Ir3B (R-3c) by r2SCAN → enthalpy of formation 0.1 eV atom⁻¹
CuOs2O6 (copper osmium oxide) (Immm) by r2SCAN+U → total magnetic moment per atom 0.0 μB per atom
Ba5GeN2 (Pmmn) by r2SCAN+rVV10 → D_calc 5.53 g/cm3, signed distance to the hull of all other phases (positive above) 57 meV/atom, energy of cohesion 3.72 eV atom⁻¹
Ti2WO6 (titanium tungsten oxide) (Pmn2_1) by r2SCAN+U → D_calc 6.39 g/cm3, signed distance to the hull of all other phases (positive above) 11 meV/atom
Cu3H2Si4CO14 (P-1) by r2SCAN+U+rVV10 → bulk modulus K 54 GPa
spinel CoCr2O4 (Fd-3m) by r2SCAN → D_calc 5.24 g/cm3, signed distance to the hull of all other phases (positive above) -42 meV/atom, energy of cohesion 5.42 eV atom⁻¹; vs measured: density = 5.14 g/cm³ (298 K)
BiGeTe (P-3m1) by vdW-DF3-opt2 → D_calc 7.41 g/cm3, signed distance to the hull of all other phases (positive above) 115 meV/atom, DOS at the Fermi level 0.09 per eV per atom
Na6BaI8 (sodium barium iodide) (Fm-3m) by diffusion Monte Carlo on cohesion (with LDA's fixed nodes, against r2SCAN) → DMC correction to E_coh 0.12 eV atom⁻¹